DFT results

Q: What does optB88-vdW//rev-vdW-DF2 give for the reaction RuO(cymene)* → Ru(cymene)* + O* on Ru(10-15) (cymene: p-cymene) (remark: the same calculation in rev-vdW-DF2 missed its lab check; a bond is so stretched that an adsorbate may be little more than its pieces; the barrier may be far too high, as the path may not begin at the reactant's lowest pose)?
A: The activation barrier from the adsorbed reactant is 0.43 eV.

Task: estimate the rev-vdW-DF2 result for bond scission in CHC* to give CH* and C* on a β-Mo2N(001) slab terminated by Mo and N atoms (remark: this method missed its lab check; the saddle has no imaginary mode on a rigid slab; a much lower path may exist).
Answer: activation barrier from the adsorbed reactant 1.61 eV